{"compound": "aluminium arsenide (AlAs)", "space_group": "#216", "system": "pure shear stress on the (001) plane in the [110] direction", "method": "r2SCAN", "E_strain at shear strain γ = 1.4% [meV/atom]": 0.8, "E_strain at shear strain γ = 3.5% [meV/atom]": 5.1, "E_strain at shear strain γ = 7% [meV/atom]": 20.3, "E_strain at shear strain γ = 10.5% [meV/atom]": 45.4, "E_strain at shear strain γ = 14% [meV/atom]": 79.9, "E_strain at shear strain γ = 17.5% [meV/atom]": 123.2}
{"compound": "vanadium trialuminide (VAl₃)", "space_group": "#139", "system": "D0₂₂-type, tensile strain along [110] with all other stress components relaxed", "method": "r2SCAN", "deformation energy ΔE at 15% strain in tension [meV/atom]": 204.0, "deformation energy ΔE at 17.5% strain in tension [meV/atom]": 258.3, "deformation energy ΔE at 20% strain in tension [meV/atom]": 313.0, "deformation energy ΔE at 22.5% strain in tension [meV/atom]": 365.0}
{"compound": "germanium monotelluride (GeTe)", "space_group": "#160", "system": "polar rhombohedral structure, in compression along [0001], other stresses relaxed", "method": "r2SCAN", "remark": "past the first instability in r2SCAN", "deformation energy (20% compressive strain) [meV/atom]": 137.9, "deformation energy (22% compressive strain) [meV/atom]": 164.6, "deformation energy (24% compressive strain) [meV/atom]": 193.0, "deformation energy (26% compressive strain) [meV/atom]": 224.1, "deformation energy (28% compressive strain) [meV/atom]": 257.7, "deformation energy (30% compressive strain) [meV/atom]": 294.6}
{"compound": "carborundum (SiC)", "space_group": "#186", "system": "polytype 6H, tensile axis [10-10], other σij = 0", "method": "r2SCAN", "deformation energy ΔE at 15% strain in tension [meV/atom]": 288.9, "deformation energy ΔE at 17.5% strain in tension [meV/atom]": 371.2, "deformation energy ΔE at 18.8% strain in tension [meV/atom]": 412.2, "deformation energy ΔE at 20% strain in tension [meV/atom]": 451.9}
{"compound": "titanium disilicide (TiSi₂)", "space_group": "#63", "system": "C49 structure with a < c < b, shear stress on (010) along [001] only, all other components zero", "method": "r2SCAN", "E_strain at shear strain γ = 1.4% [meV/atom]": 1.1, "E_strain at shear strain γ = 3.5% [meV/atom]": 7.0, "E_strain at shear strain γ = 7% [meV/atom]": 27.6, "E_strain at shear strain γ = 10.5% [meV/atom]": 60.5, "E_strain at shear strain γ = 14% [meV/atom]": 103.5, "E_strain at shear strain γ = 17.5% [meV/atom]": 152.1}
{"compound": "BaSnO3", "space_group": "Pm-3m", "system": "cubic perovskite structure, in tension along [111], other stresses relaxed", "method": "r2SCAN", "remark": "past the first instability in r2SCAN", "deformation energy ΔE at 27.5% strain in tension [meV/atom]": 547.2, "deformation energy ΔE at 30% strain in tension [meV/atom]": 623.8, "deformation energy ΔE at 32.5% strain in tension [meV/atom]": 701.5, "deformation energy ΔE at 35% strain in tension [meV/atom]": 780.0, "deformation energy ΔE at 37.5% strain in tension [meV/atom]": 858.2, "deformation energy ΔE at 40% strain in tension [meV/atom]": 934.7}
{"compound": "tantalum trialuminide (TaAl₃)", "space_group": "#139", "system": "D0₂₂-type, tensile strain along [100] with all other stress components relaxed", "method": "r2SCAN", "deformation energy ΔE at 1% strain in tension [meV/atom]": 1.1, "deformation energy ΔE at 2.5% strain in tension [meV/atom]": 6.8, "deformation energy ΔE at 5% strain in tension [meV/atom]": 26.6, "deformation energy ΔE at 7.5% strain in tension [meV/atom]": 58.2, "deformation energy ΔE at 10% strain in tension [meV/atom]": 99.5, "deformation energy ΔE at 12.5% strain in tension [meV/atom]": 148.4}
{"compound": "IrAl3", "space_group": "P63/mmc", "system": "Na3As-type structure, in shear on (0001) along [-12-10], other stresses relaxed", "method": "r2SCAN", "E_strain at shear strain γ = 1.4% [meV/atom]": 0.6, "E_strain at shear strain γ = 3.5% [meV/atom]": 3.4, "E_strain at shear strain γ = 7% [meV/atom]": 13.7, "E_strain at shear strain γ = 10.5% [meV/atom]": 30.3, "E_strain at shear strain γ = 14% [meV/atom]": 53.2, "E_strain at shear strain γ = 17.5% [meV/atom]": 81.6}
{"compound": "platinum monosilicide (PtSi)", "space_group": "#62", "system": "MnP-type, b < a < c, (010)[100] shear, all other stress components relaxed", "method": "r2SCAN", "remark": "in r2SCAN the structure is unstable, or nearly so, even before it's strained", "E_strain at shear strain γ = 21% [meV/atom]": 70.7, "E_strain at shear strain γ = 24.5% [meV/atom]": 89.0, "E_strain at shear strain γ = 28% [meV/atom]": 108.6, "E_strain at shear strain γ = 29.8% [meV/atom]": 118.0}
{"compound": "germanium (Ge)", "space_group": "#227", "system": "ordered alloy with Mg substituting for 1 of 16 Ge atoms, neutral Ge₁₅Mg supercell, space group F-43m, uniaxial tension along [111], all other stress components relaxed", "method": "r2SCAN", "deformation energy ΔE at 1% strain in tension [meV/atom]": 0.7, "deformation energy ΔE at 2.5% strain in tension [meV/atom]": 4.1, "deformation energy ΔE at 5% strain in tension [meV/atom]": 15.7, "deformation energy ΔE at 7.5% strain in tension [meV/atom]": 34.5, "deformation energy ΔE at 10% strain in tension [meV/atom]": 60.8, "deformation energy ΔE at 12.5% strain in tension [meV/atom]": 93.4}
{"compound": "GaN", "space_group": "P63mc", "system": "ordered alloy with Mg on 1 of 8 Ga sites, wurtzite structure, neutral Ga7MgN8 cell of symmetry P3m1, in tension along [0001], other stresses relaxed", "method": "r2SCAN", "remark": "run without spin, though a magnetic state lies lower at the highest stress", "deformation energy ΔE at 13.6% strain in tension [meV/atom]": 178.8, "deformation energy ΔE at 15% strain in tension [meV/atom]": 209.1}
{"compound": "CoSi2", "space_group": "Fm-3m", "system": "fluorite-type structure, in shear on (111) along [1-10], other stresses relaxed", "method": "r2SCAN", "remark": "past the first instability in r2SCAN", "E_strain at shear strain γ = 35% [meV/atom]": 286.0, "E_strain at shear strain γ = 36.8% [meV/atom]": 321.0, "E_strain at shear strain γ = 38.5% [meV/atom]": 357.0, "E_strain at shear strain γ = 42% [meV/atom]": 462.6}